DFT results

Q: What does r²SCAN give for hexagonal K2RuO3 [P6_3/m]?
A: The mean K Bader volume is 21.3 Å3, the mean Ru Bader volume is 23.9 Å3 and the mean O Bader volume is 20.1 Å3.

Task: estimate the r²SCAN result for orthorhombic Zr2Be2Tl [Cmmm].
Answer: mean Zr Bader volume 16.4 Å3, mean Be Bader volume 8.1 Å3 and mean Tl Bader volume 29.8 Å3

Q: What does r2SCAN+U give for triclinic NiSnF4 [P-1]?
A: The mean Ni Bader volume is 8.9 Å3, the mean Sn Bader volume is 19.9 Å3 and the mean F Bader volume is 12.9 Å3.

Q: What does r2SCAN+U give for trigonal NaCaUBr6 [P-31c]?
A: The mean Na Bader volume is 10.6 Å3, the mean Ca Bader volume is 13.8 Å3, the mean U Bader volume is 22.8 Å3 and the mean Br Bader volume is 43.0 Å3.

Task: estimate the r²SCAN result for monoclinic BaGaAlO4 [C2].
Answer: mean Ba Bader volume 25.4 Å3, mean Ga Bader volume 8.8 Å3, mean Al Bader volume 3.5 Å3 and mean O Bader volume 17.4 Å3

Q: What does r2SCAN+rVV10 give for Cs2B12I12 [R-3]?
A: The mean Cs Bader volume is 40.0 Å3, the mean B Bader volume is 7.2 Å3 and the mean I Bader volume is 47.4 Å3.

Q: What does r²SCAN give for tetragonal Ta4FeNi [I422]?
A: The mean Ta Bader volume is 16.0 Å3, the mean Fe Bader volume is 14.2 Å3 and the mean Ni Bader volume is 14.2 Å3.

Task: estimate the r²SCAN result for orthorhombic Ni5PdAl6 [Cmmm].
Answer: mean Ni Bader volume 17.6 Å3, mean Pd Bader volume 22.0 Å3 and mean Al Bader volume 6.0 Å3

Q: What does r²SCAN give for ScHfFeCo [F-43m]?
A: The mean Sc Bader volume is 10.2 Å3, the mean Hf Bader volume is 14.8 Å3, the mean Fe Bader volume is 18.3 Å3 and the mean Co Bader volume is 18.3 Å3.

Task: estimate the r2SCAN+rVV10 result for tetragonal FrAmCl3 [I4/mcm].
Answer: mean Fr Bader volume 45.0 Å3, mean Am Bader volume 22.8 Å3 and mean Cl Bader volume 35.1 Å3

Q: What does r²SCAN give for orthorhombic YZnGa2 [Cmcm]?
A: The mean Y Bader volume is 16.2 Å3, the mean Zn Bader volume is 17.4 Å3 and the mean Ga Bader volume is 20.7 Å3.

Q: What does r²SCAN give for ThMoB4 [Cmmm]?
A: The mean Th Bader volume is 18.5 Å3, the mean Mo Bader volume is 13.5 Å3 and the mean B Bader volume is 9.1 Å3.

Q: What does r²SCAN give for LiSrGa [I4/mmm]?
A: The mean Li Bader volume is 4.0 Å3, the mean Sr Bader volume is 24.8 Å3 and the mean Ga Bader volume is 50.1 Å3.

Q: What does r²SCAN give for rhombohedral Mg9Si5 [R32]?
A: The mean Mg Bader volume is 6.9 Å3 and the mean Si Bader volume is 41.9 Å3.

Task: estimate the r²SCAN result for tetragonal TaNi2Ir [P4/mmm].
Answer: mean Ta Bader volume 12.0 Å3, mean Ni Bader volume 11.3 Å3 and mean Ir Bader volume 17.7 Å3

Q: What does r²SCAN give for cubic Y12MgNi6 [Im-3]?
A: The mean Y Bader volume is 21.3 Å3, the mean Mg Bader volume is 40.2 Å3 and the mean Ni Bader volume is 26.3 Å3.

Task: estimate the r²SCAN result for tetragonal PaUSbN2 [I4mm].
Answer: mean Pa Bader volume 18.7 Å3, mean U Bader volume 19.2 Å3, mean Sb Bader volume 34.4 Å3 and mean N Bader volume 12.0 Å3

Task: estimate the r²SCAN result for Ti6Nb2Bi [P21/m].
Answer: mean Ti Bader volume 15.0 Å3, mean Nb Bader volume 22.9 Å3 and mean Bi Bader volume 29.4 Å3

Q: What does r²SCAN give for Ta3VCr8 [P3m1]?
A: The mean Ta Bader volume is 15.3 Å3, the mean V Bader volume is 11.2 Å3 and the mean Cr Bader volume is 12.9 Å3.

Q: What does r²SCAN give for tetragonal Ti4Ru3Ga [P4/mmm]?
A: The mean Ti Bader volume is 9.7 Å3, the mean Ru Bader volume is 20.0 Å3 and the mean Ga Bader volume is 18.7 Å3.

Task: estimate the r2SCAN+rVV10 result for orthorhombic BaAu2SbSe4 [I222].
Answer: mean Ba Bader volume 28.9 Å3, mean Au Bader volume 27.2 Å3, mean Sb Bader volume 23.8 Å3 and mean Se Bader volume 31.2 Å3

Task: estimate the r²SCAN result for Au3Cd [Pm-3m].
Answer: mean Au Bader volume 19.1 Å3 and mean Cd Bader volume 14.9 Å3

Task: estimate the r2SCAN+rVV10 result for CsRb2OCl [Amm2].
Answer: mean Cs Bader volume 38.1 Å3, mean Rb Bader volume 28.9 Å3, mean O Bader volume 21.0 Å3 and mean Cl Bader volume 39.9 Å3

Task: estimate the r2SCAN+rVV10 result for Y6Se5 [C2/m].
Answer: mean Y Bader volume 19.7 Å3 and mean Se Bader volume 31.3 Å3

Task: estimate the r²SCAN result for orthorhombic MgPd3 [Pmmn].
Answer: mean Mg Bader volume 5.4 Å3 and mean Pd Bader volume 18.6 Å3

Task: estimate the r²SCAN result for PaPdPN [P4/nmm].
Answer: mean Pa Bader volume 17.5 Å3, mean Pd Bader volume 15.8 Å3, mean P Bader volume 17.8 Å3 and mean N Bader volume 11.4 Å3

Q: What does r²SCAN give for Ti3VC2Sb2 [P3m1]?
A: The mean Ti Bader volume is 9.6 Å3, the mean V Bader volume is 9.6 Å3, the mean C Bader volume is 13.6 Å3 and the mean Sb Bader volume is 25.4 Å3.

Task: estimate the r2SCAN+rVV10 result for monoclinic Zn3AsI2Cl [Pm].
Answer: mean Zn Bader volume 16.2 Å3, mean As Bader volume 31.0 Å3, mean I Bader volume 42.8 Å3 and mean Cl Bader volume 31.9 Å3

Q: What does r²SCAN give for trigonal SrMgCu2Ga2 [P-3m1]?
A: The mean Sr Bader volume is 20.6 Å3, the mean Mg Bader volume is 5.8 Å3, the mean Cu Bader volume is 21.1 Å3 and the mean Ga Bader volume is 24.2 Å3.

Q: What does r2SCAN+U give for monoclinic Cu2ZnTeO6 [C2/c]?
A: The mean Cu Bader volume is 11.4 Å3, the mean Zn Bader volume is 11.7 Å3, the mean Te Bader volume is 8.8 Å3 and the mean O Bader volume is 13.7 Å3.

Q: What does r²SCAN give for hexagonal Ba3InRu2O9 [P6_3/mmc]?
A: The mean Ba Bader volume is 22.2 Å3, the mean In Bader volume is 10.8 Å3, the mean Ru Bader volume is 9.9 Å3 and the mean O Bader volume is 12.7 Å3.

Task: estimate the r²SCAN result for trigonal Sc3HfC2Se2 [P3m1].
Answer: mean Sc Bader volume 10.1 Å3, mean Hf Bader volume 12.6 Å3, mean C Bader volume 17.8 Å3 and mean Se Bader volume 25.6 Å3